Formula & System & Method & Remark & Hf 4f7/2 chemical shift referenced to the substrate's own Hf 4f7/2 line [eV] \\
\hline
fluorinated monoclinic HfO2(-111), with 18.3 F per nm² & surface Hf atom (bonded to 4 F and 4 O; 2.2 Å below the adsorbate-free surface's top heavy atom) beside intact adsorbed HNMe2, coverage 0.76 per nm² & HSE06 ΔSCF on r2SCAN+rVV10 geometries & its lab check passed, but had no case like this; the surface is metastable, as it has a lower form; a bond of the surface opens; less sure for a transition metal in a compound & 0.99 \\